Simulation summary

r2SCAN ΔSCF predicts that an O atom (neighbours Ga at 1.94 Å (which has 3 O), Zn at 1.94 Å (5 O), In at 2.18 Å (6 O), In at 2.20 Å (6 O); 3.75 Å from the defect) at an O vacancy holding one H (charge -1; as H on metal; the missing O was bonded to 1 In, 2 Ga and 1 Zn; nearest metals Ga at 2.0 Å, Zn at 2.0 Å, Ga at 2.2 Å, In at 2.4 Å and Zn at 3.3 Å) in amorphous InGaZnO4 (remark: not checked against measurements; a learned potential made the glass; it may ionize in a larger cell; metals trap two of the electrons, and in HSE06 such forms are almost never as stable as charge +1; without the cell's charged background, about 0.2 eV higher per unit of positive charge) has an O 1s XPS binding energy shift vs. the mean over O atoms in the defect-free film of -0.35 eV.

HSE06 ΔSCF gives an O atom (bonded to 1 Si at 1.62 Å and 2 Hf at 2.20 to 2.22 Å; 2.5 Å from the defect's centre; 0.2 Å into the amorphous HfO2 from the interface) at an O vacancy with added F (charge -1; 1.6 Å into the amorphous HfO2 from the interface) in a stack of bilayer of a-HfO2 on top of a-SiO2 (remark: atoms' shifts narrowly missed their lab check; one small model of the interface; includes a wider rearrangement of the stack; atoms move off their sites) an O 1s CLS vs. the same atom with the defect absent of -2.00 eV.

PBEsol ΔSCF on r2SCAN+rVV10 geometries gives an O atom (in C3H8ClOSi; bonded to H and Si; accepting an H bond from O, donating an H bond to O) of the adsorbed product of the step O-Si(nPr)Cl2* + H2O → O-Si(nPr)Cl(OH)* + HCl (earlier: Si(nPr)Cl3 binds at O-H and loses Cl as HCl) on α-cristobalite SiO2(101) with 4.9 single silanols per nm² (coverage 0.61 per nm²) (remark: not checked against measurements; the product may have lower forms) an O 1s CLS relative to O coordinated to 2 H in an isolated H2O molecule of -1.67 eV.

HSE06 ΔSCF predicts that an O atom (bonded to 3 Zr at 2.09 to 2.20 Å; 3.2 Å from the defect's centre; 2.5 Å into the amorphous ZrO2 from the interface) at an O vacancy (charge +2; 0.3 Å into the amorphous Al2O3 from the interface) in a stack of bilayer of a-ZrO2 on top of a-Al2O3 (remark: atoms' shifts narrowly missed their lab check; one small model of the interface; includes a wider rearrangement of the stack; atoms move off their sites; the defect has rebonded away from its first site; not converged with the cell's size) has an O 1s CLS vs. the same atom with the defect absent of 0.94 eV.